Simulation summary

amorphous indium zinc oxide with an atomic In:Zn ratio of 1:3, Zn atom (bonded to 4 O; 2.67 Å from the defect) at interstitial H (charge -1; as a hydroxyl; nearest metals Zn at 2.5 Å, Zn at 2.6 Å, Zn at 2.7 Å, Zn at 2.7 Å and In at 2.9 Å); r2SCAN meta-GGA (remark: not checked against measurements; a learned potential made the glass; it may ionize in a larger cell; metals trap two of the electrons, and in HSE06 such forms are almost never as stable as charge +1; includes a lasting rearrangement of the glass; without the cell's charged background, about 0.2 eV higher per unit of positive charge; with the core hole its sign may differ); initial-state ΔBE(Zn 1s) vs. the Zn mean in the defect-free film -0.36 eV; change in the atom's initial-state Zn 1s binding energy on introducing the defect 0.11 eV
amorphous Ga-Zn oxide (Ga:Zn = 1:1), Zn atom (bonded to 4 O; 3.96 Å from the defect) at an O vacancy holding one H (charge +1; as H on metal; the missing O was bonded to 2 Ga and 2 Zn; nearest metals Ga at 1.8 Å, Ga at 2.1 Å, Zn at 2.4 Å, Zn at 2.4 Å and Zn at 3.5 Å); r2SCAN meta-GGA (remark: not checked against measurements; a learned potential made the glass; without the cell's charged background, about 0.2 eV higher per unit of positive charge; with the core hole its sign may differ); initial-state ΔBE(Zn 1s) vs. the Zn mean in the defect-free film -0.46 eV; change in the atom's initial-state Zn 1s binding energy on introducing the defect -0.13 eV
amorphous indium zinc oxide with an atomic In:Zn ratio of 1:5, Zn atom (neighbours O at 1.91, 1.95, 1.98 and 2.02 Å; nearest metal Zn at 2.66 Å; 3.19 Å from the defect) at an O vacancy (charge +2; the missing O was bonded to 2 In and 2 Zn; nearest metals In at 2.2 Å, Zn at 2.2 Å, In at 2.4 Å, Zn at 2.5 Å and Zn at 3.2 Å); r2SCAN meta-GGA (remark: not checked against measurements; a learned potential made the glass; the structure isn't a minimum in HSE06; without the cell's charged background, about 0.2 eV higher per unit of positive charge; with the core hole its sign may differ); initial-state ΔBE(Zn 1s) vs. the Zn mean in the defect-free film 0.18 eV; change in the atom's initial-state Zn 1s binding energy on introducing the defect 0.66 eV
amorphous Ga-Zn oxide (Ga:Zn = 1:5), Zn atom (bonded to 4 O; 3.20 Å from the defect) at an O vacancy with one H 2.6 Å away (charge -1; as H on metal; the missing O was bonded to 1 Ga and 2 Zn; the metals nearest to the vacant site are Zn at 1.4 Å, Zn at 1.5 Å, Zn at 1.8 Å, Ga at 2.5 Å and Zn at 2.9 Å); r2SCAN meta-GGA (remark: not checked against measurements; a learned potential made the glass; it may ionize in a larger cell; metals trap two of the electrons, and in HSE06 such forms are almost never as stable as charge +1; without the cell's charged background, about 0.2 eV higher per unit of positive charge; with the core hole its sign may differ); initial-state ΔBE(Zn 1s) vs. the Zn mean in the defect-free film -0.28 eV; change in the atom's initial-state Zn 1s binding energy on introducing the defect -0.14 eV
amorphous multicomponent oxide with In, Ga and Zn cations in a mole ratio of 3:1:2, Zn atom (bonded to 4 O; 3.25 Å from the defect) at an O vacancy (charge 0; the missing O was bonded to 3 In and 1 Ga; nearest metals In at 1.9 Å, In at 2.1 Å, In at 2.3 Å, Ga at 2.9 Å and Zn at 3.3 Å); r2SCAN meta-GGA (remark: not checked against measurements; a learned potential made the glass; with the core hole its sign may differ); initial-state ΔBE(Zn 1s) vs. the Zn mean in the defect-free film -0.32 eV; change in the atom's initial-state Zn 1s binding energy on introducing the defect -0.24 eV
InGaZnO4 with an amorphous structure, Zn atom (bonded to 4 O; to 5 O without the defect; 3.60 Å from the defect) at an O vacancy with one H 2.3 Å away (charge -1; as H on metal; the missing O was bonded to 3 In and 1 Ga; the metals nearest to the vacant site are In at 1.9 Å, In at 1.9 Å, Ga at 2.1 Å, In at 2.6 Å and Ga at 3.6 Å); r2SCAN meta-GGA (remark: not checked against measurements; a learned potential made the glass; it may ionize in a larger cell; metals trap two of the electrons, and in HSE06 such forms are almost never as stable as charge +1; without the cell's charged background, about 0.2 eV higher per unit of positive charge; with the core hole its sign may differ); initial-state ΔBE(Zn 1s) vs. the Zn mean in the defect-free film 0.16 eV; change in the atom's initial-state Zn 1s binding energy on introducing the defect 0.32 eV
amorphous gallium zinc oxide with an atomic Ga:Zn ratio of 1:2, Zn atom (bonded to 4 O; 3.75 Å from the defect) at an O vacancy (charge 0; the missing O was bonded to 1 Ga and 3 Zn; nearest metals Zn at 1.4 Å, Zn at 1.8 Å, Zn at 1.8 Å, Ga at 3.2 Å and Zn at 3.2 Å); r2SCAN meta-GGA (remark: not checked against measurements; a learned potential made the glass; includes a lasting rearrangement of the glass; with the core hole its sign may differ); initial-state ΔBE(Zn 1s) vs. the Zn mean in the defect-free film -0.28 eV; change in the atom's initial-state Zn 1s binding energy on introducing the defect 0.26 eV
amorphous multicomponent oxide with In, Ga and Zn cations in a mole ratio of 2:1:3, Zn atom (neighbours O at 1.94, 1.98 and 2.01 Å; H at 1.67 Å; nearest metal Zn at 2.79 Å; 1.67 Å from the defect) at an O vacancy holding one H (charge +1; as H on metal; the missing O was bonded to 1 In and 2 Zn; nearest metals Zn at 1.8 Å, In at 2.0 Å, Zn at 2.6 Å, Zn at 3.4 Å and Zn at 3.4 Å); r2SCAN meta-GGA (remark: not checked against measurements; a learned potential made the glass; without the cell's charged background, about 0.2 eV higher per unit of positive charge; with the core hole its sign may differ); initial-state ΔBE(Zn 1s) vs. the Zn mean in the defect-free film 0.89 eV; change in the atom's initial-state Zn 1s binding energy on introducing the defect 0.99 eV
amorphous gallium zinc oxide with an atomic Ga:Zn ratio of 2:1, Zn atom (bonded to 5 O; to 6 O without the defect; 3.72 Å from the defect) at interstitial H (charge -1; as a hydroxyl; nearest metals Ga at 2.5 Å, Zn at 2.5 Å, Zn at 2.5 Å, Zn at 2.6 Å and Ga at 2.7 Å); r2SCAN meta-GGA (remark: not checked against measurements; a learned potential made the glass; metals trap two of the electrons; includes a lasting rearrangement of the glass; without the cell's charged background, about 0.2 eV higher per unit of positive charge; with the core hole its sign may differ); initial-state ΔBE(Zn 1s) vs. the Zn mean in the defect-free film -0.42 eV; change in the atom's initial-state Zn 1s binding energy on introducing the defect -0.02 eV
amorphous indium zinc oxide with an atomic In:Zn ratio of 2:1, Zn atom (bonded to 4 O; 3.60 Å from the defect) at an O vacancy with one H 3.7 Å away (charge -1; as H on metal; the missing O was bonded to 1 In and 2 Zn; the metals nearest to the vacant site are Zn at 1.7 Å, In at 1.8 Å, Zn at 1.8 Å, Zn at 3.0 Å and In at 3.4 Å); r2SCAN meta-GGA (remark: not checked against measurements; a learned potential made the glass; it may ionize in a larger cell; metals trap two of the electrons, and in HSE06 such forms are almost never as stable as charge +1; without the cell's charged background, about 0.2 eV higher per unit of positive charge; with the core hole its sign may differ); initial-state ΔBE(Zn 1s) vs. the Zn mean in the defect-free film 0.30 eV; change in the atom's initial-state Zn 1s binding energy on introducing the defect -0.24 eV
amorphous indium zinc oxide with an atomic In:Zn ratio of 1:1, Zn atom (neighbours O at 1.98, 1.99 and 2.01 Å; H at 1.61 Å; nearest metal Zn at 2.92 Å; 1.61 Å from the defect) at interstitial H (charge -1; as H on metal; nearest metals Zn at 1.6 Å, In at 2.0 Å, In at 2.7 Å, Zn at 2.7 Å and Zn at 2.8 Å); r2SCAN meta-GGA (remark: not checked against measurements; a learned potential made the glass; usually not the lowest form at this charge; includes a lasting rearrangement of the glass; without the cell's charged background, about 0.2 eV higher per unit of positive charge; with the core hole its sign may differ); initial-state ΔBE(Zn 1s) vs. the Zn mean in the defect-free film 0.68 eV; change in the atom's initial-state Zn 1s binding energy on introducing the defect 1.02 eV
amorphous multicomponent oxide with In, Ga and Zn cations in a mole ratio of 1:2:1, Zn atom (bonded to 5 O; 4.00 Å from the defect) at an O vacancy (charge 0; the missing O was bonded to 2 Ga and 2 Zn; nearest metals Ga at 1.3 Å, Zn at 1.8 Å, Zn at 2.0 Å, Ga at 2.4 Å and Ga at 3.2 Å); r2SCAN meta-GGA (remark: not checked against measurements; a learned potential made the glass; includes a lasting rearrangement of the glass; with the core hole its sign may differ); initial-state ΔBE(Zn 1s) vs. the Zn mean in the defect-free film -0.55 eV; change in the atom's initial-state Zn 1s binding energy on introducing the defect -0.03 eV